DFT (PBEsol) gives MgCoNi (space group Cmcm) a phonon-limited resistivity at 300 K along the best direction of 11.77 μΩ cm, a mean spin polarisation of a current that phonons alone scatter of 67 %, a size of the mean spin polarisation of a current that phonons alone scatter of 67 % and a largest spin polarisation along any direction of a current that phonons alone scatter of 81 %.
DFT (PBEsol) gives LaY<sub>2</sub>Ge<sub>4</sub> (space group Immm) a phonon-limited resistivity at 300 K along the best direction of 26.39 μΩ cm, a ratio of the highest to the lowest resistivity by direction of 3.17, a phonon-limited resistivity at 77 K by Ziman's formula of 6.95 μΩ cm, a rise of the phonon-limited resistivity with temperature at 300 K of 0.357 % per K, a Drude lifetime of the electrons at 300 K of 12.0 fs and a plasma energy in PBEsol of 3.15 eV.
DFT (PBEsol) predicts that HfTi<sub>2</sub> (space group P6/mmm) has a phonon-limited resistivity at 300 K along the best direction of 41.26 μΩ cm, a ratio of the highest to the lowest resistivity by direction of 1.33, a phonon-limited resistivity at 77 K by Ziman's formula of 5.98 μΩ cm, a rise of the phonon-limited resistivity with temperature at 300 K of 0.373 % per K, a Drude lifetime of the electrons at 300 K of 9.7 fs and a plasma energy in PBEsol of 3.34 eV.
r2SCAN meta-GGA predicts that V<sub>4</sub>AlSiC<sub>2</sub> (space group P-6m2) has a phonon-limited resistivity at 300 K along the best direction of 13.62 μΩ cm.
r2SCAN meta-GGA predicts that 3R-calcium disilicide has a phonon-limited resistivity at 300 K along the best direction of 31.87 μΩ cm.
r2SCAN meta-GGA predicts that MoRh<sub>2</sub> (space group Pnma) has a phonon-limited resistivity at 300 K along the best direction of 17.16 μΩ cm.
r2SCAN meta-GGA gives Zr3TiN4 (space group Cmmm) (spin-orbit: if heavy) a phonon-limited resistivity at 300 K along the best direction of 19.19 μΩ cm, a ratio of the highest to the lowest resistivity by direction of 1.08, a phonon-limited resistivity at 77 K by Ziman's formula in r2SCAN, with any correction for spin-orbit coupling of 2.12 μΩ cm, a rise of the phonon-limited resistivity with temperature at 300 K in r2SCAN, with any correction for spin-orbit coupling of 0.411 % per K, a Drude lifetime of the electrons at 300 K in r2SCAN, with any correction for spin-orbit coupling of 4.1 fs and a plasma energy in r2SCAN, with any correction for spin-orbit coupling of 7.69 eV.
r2SCAN meta-GGA gives Y<sub>3</sub>Se<sub>2</sub>S<sub>2</sub> (space group C2/m) a phonon-limited resistivity at 300 K along the best direction of 27.19 μΩ cm.
r2SCAN meta-GGA gives Th<sub>2</sub>NiIr (space group P2<sub>1</sub>/m) a phonon-limited resistivity at 300 K along the best direction of 13.54 μΩ cm.
DFT (PBEsol) predicts that Pd<sub>5</sub>Cd<sub>2</sub>In (space group I4/mmm) has a phonon-limited resistivity at 300 K along the best direction of 5.33 μΩ cm, a ratio of the highest to the lowest resistivity by direction of 1.38, a phonon-limited resistivity at 77 K by Ziman's formula of 1.23 μΩ cm, a rise of the phonon-limited resistivity with temperature at 300 K of 0.350 % per K, a Drude lifetime of the electrons at 300 K of 27.4 fs and a plasma energy in PBEsol of 5.23 eV.
DFT (PBEsol) predicts that CuAsSe (space group Pmn2<sub>1</sub>) has a phonon-limited resistivity at 300 K along the best direction of 26.11 μΩ cm, a ratio of the highest to the lowest resistivity by direction of 1.74, a phonon-limited resistivity at 77 K by Ziman's formula of 5.85 μΩ cm, a rise of the phonon-limited resistivity with temperature at 300 K of 0.352 % per K, a Drude lifetime of the electrons at 300 K of 10.2 fs and a plasma energy in PBEsol of 3.89 eV.
r2SCAN meta-GGA predicts that La7Pt5 (space group C2/m) has a phonon-limited resistivity at 300 K along the best direction of 103.40 μΩ cm.
r2SCAN meta-GGA gives ScNiAl2 (space group Cmcm) a phonon-limited resistivity at 300 K along the best direction of 11.49 μΩ cm.
DFT (PBEsol) gives YB<sub>2</sub>C<sub>2</sub> (space group P4/mbm) a phonon-limited resistivity at 300 K along the best direction of 14.58 μΩ cm, a ratio of the highest to the lowest resistivity by direction of 1.02, a phonon-limited resistivity at 77 K by Ziman's formula of 1.00 μΩ cm, a rise of the phonon-limited resistivity with temperature at 300 K of 0.476 % per K, a Drude lifetime of the electrons at 300 K of 12.3 fs and a plasma energy in PBEsol of 5.19 eV.
r2SCAN meta-GGA gives Zr3ZnN (space group Cmcm) a phonon-limited resistivity at 300 K along the best direction of 29.33 μΩ cm.
r2SCAN meta-GGA gives Nb3Mo3Al2 (space group R32) a phonon-limited resistivity at 300 K along the best direction of 117.78 μΩ cm.